Calculated properties

cubic diamond (C), Nb substitutional, charge 0, spin 1/2, about D2d symmetry, nucleus: Nb with 12 C at 1.89 to 2.59 Å, part of the defect and with the most spin | PBEsol on HSE06 geometries (remark: transition-metal guests' couplings missed their lab check; the orbital term is left out, and may be large) | dipolar ⁹³Nb hyperfine coupling T (A∥ = A_iso + 2T) -77.8 MHz
AlSb [#216], antimony recoil atom, T = 0 K, 144 atoms, CN = 4 (Al), initial velocity along [0.32 -0.48 1], 26° off the PKA→bonded neighbor vector, impact parameter b = 1.2 Å to Al 2.4 Å ahead | r2SCAN molecular dynamics (remark: not checked against measurements) | displacement threshold energy E_d for creating a stable defect of any kind 13.7 eV | displacement threshold T_d for generating any Frenkel pair 13.7 eV
the aqueous cleavage of the Ge-Ge bond of Ge(OGeH3)2(GeH3)-GeH3 (a cluster model of germanium under its native oxide) by HF2⁻, 3 further explicit waters, etchant at 1 mol/L, direct path with no adduct | ωB97M-V/SMD//B3LYP-D4 (remark: this method missed its lab check; no saddle was found, so a constrained structure stands in for it) | G_rel of the first TS (Ge-F forming, Ge-Ge breaking) at 25 °C, referenced to the free reactants 109.1 kJ/mol
pristine (0001) facet of Ru, ordered monolayer of the amine C10H6F17N (R-NH2 → RNH2*, R = 1H,1H,2H,2H-perfluorodecyl), molecules packed at 2.27 per nm², 1 to a cell | optB88-vdW on rev-vdW-DF2 geometries (remark: not checked against measurements; noisy by about 0.05 eV) | work function of the surface without the monolayer 5.32 eV
hydroxylated α-cristobalite SiO2(101) with 4.9 single silanols per nm², reaction O-SiH2(NHtBu)* + OH → O-SiH2(OH)* + NHtBu (ligand's substitution by a radical; following O-H* + SiH2(NHtBu)2 → O-SiH2(NHtBu)* + tBuNH2; the grafted Si is bonded to one O of the surface), A = 1.63 nm² per surface cell | rev-vdW-DF2//r2SCAN+rVV10 (remark: not checked against measurements; no saddle was found) | overall reaction barrier, maximum energy rise from any state to a subsequent state, including product desorption 0.89 eV
amorphous 1:1:2 indium-gallium-zinc oxide, O atom (bonded to 2 In and 2 Zn; 3.16 Å from the defect) at interstitial H (charge -1; as H on metal; nearest metals Zn at 1.6 Å, In at 1.9 Å, Ga at 2.5 Å, Ga at 3.0 Å and Ga at 3.4 Å) | r²SCAN (remark: such values missed their lab check; a learned potential made the glass; usually not the lowest form at this charge; includes a lasting rearrangement of the glass) | C_Q (e²qQ/h) of ¹⁷O -2.73 MHz | quadrupolar asymmetry 0.49
W [#229], ordered alloy with Bi substituting for 1 of 16 W atoms, uncharged W15Bi ordered cell, symmetry Pm-3m | PBEsol | average lattice constant a (per host unit cell) 3.179 Å
gaseous Sc(SH)3, name: tris(sulfanyl)scandium | binary-encounter-Bethe (BEB) theory on G0W0 levels//ωB97X-D3(BJ) (remark: not checked against measurements) | total ionization cross section at an incident electron energy of 100 eV 15.5 Å² | total ionization cross section at an incident electron energy of 200 eV 11.6 Å² | total ionization cross section at an incident electron energy of 500 eV 6.53 Å² | total ionization cross section at an incident electron energy of 1000 eV 3.89 Å²
amorphous In2O3, O atom (bonded to 4 In at 2.12 to 2.35 Å), defect-free, quenched sample 7 | HSE06 on r2SCAN geometries (remark: such values missed their lab check; a learned potential made the glass) | C_Q (e²qQ/h) of ¹⁷O 1.15 MHz
TiB2 [#191], diffusion of interstitial Cl, parallel to the (001) plane, where diffusion is fastest, p(Cl2) = 1 bar, dilute limit, compound formation neglected | r2SCAN+rVV10 + harmonic transition-state theory on rescaled r2SCAN geometries and vibrations (remark: not checked against measurements; one hop wasn't confirmed by a DFT saddle, so a barrier may be higher) | log₁₀ of the permeability Φ (atoms m⁻¹ s⁻¹) at 100 °C -159.2 | log₁₀ of the permeability Φ (atoms m⁻¹ s⁻¹) at 400 °C -80.5 | log₁₀ of the permeability Φ (atoms m⁻¹ s⁻¹) at 800 °C -44.0
amorphous In-Ga-Zn oxide (In:Ga:Zn = 3:2:1), 102 O atoms, defect-free, quenched sample 7 | HSE06 on r2SCAN geometries (remark: such values missed their lab check; a learned potential made the glass) | average absolute nuclear quadrupole coupling constant C_Q of ¹⁷O across all sites 3.88 MHz | mean absolute ¹⁷O quadrupolar coupling constant C_Q over the 51 sites coordinated by 3 metal atoms 5.03 MHz | mean absolute ¹⁷O quadrupolar coupling constant C_Q over the 51 sites coordinated by 4 metal atoms 2.73 MHz
Si0.5Ge0.5(100)-(2×1), with one H on each dimer atom, band of the symmetric N-C stretch of CH3 bonded to N (3 modes per cell) at the reacting site after the step Si-H* + Hf(NMe2)4 → Si-Hf(NMe2)3* + HNMe2, 1.2 nm² cell | rev-vdW-DF2 (remark: one random arrangement of the alloy; the product may have lower forms) | average interatomic distance in the bonds that stretch 1.454 Å
4H-SiC, pair made of antisite Si on the C sublattice and Cl at the C position, 4H polytype, charge +2, spin 1/2, on the hexagonal site of C and the quasi-cubic site of C, about Cs symmetry, nucleus: Si with 4 Si at 2.13 to 2.17 Å, part of the defect, 3.41 Å from the atom with the most spin | HSE06 (remark: the isotropic part lacks core polarization) | ²⁹Si isotropic hyperfine coupling constant 1.16 MHz | anisotropic part b of the silicon-29 hyperfine interaction (where A∥ = a + 2b) -0.15 MHz
substitutional Nb at the Al site 4.3 Å below the Al/Rh-terminated RhAl(110) surface | rev-vdW-DF2 (remark: this method missed its lab check on pure metals) | substitution energy E_sub (Nb on the Al site, elemental solid reference states) 1.79 eV
amorphous oxide of In and Ga in the atomic ratio 2:1, O atom (neighbours Ga at 1.85 Å (which has 4 O), In at 2.08 Å (5 O), In at 2.31 Å (5 O); 2.19 Å from the defect) at an O vacancy (charge +2; the missing O was bonded to 2 In and 2 Ga; nearest metals In at 2.1 Å, Ga at 2.2 Å, In at 2.2 Å, Ga at 2.5 Å and Ga at 3.7 Å) | LAK ΔSCF on r2SCAN geometries (remark: not checked against measurements; a learned potential made the glass; without the cell's charged background, about 0.2 eV higher per unit of positive charge) | O 1s XPS binding energy shift vs. the mean over O atoms in the defect-free film 0.53 eV
transition state of the gas-phase protolysis Ti(N(CH3)2)3Cp + CH3OH → Ti(N(CH3)2)2(CH3O)Cp + HN(CH3)2, singlet reaction channel | ωB97X-D3(BJ) | r(H–N) for the bond being formed 1.36 Å | MBO of the forming H–N bond 0.33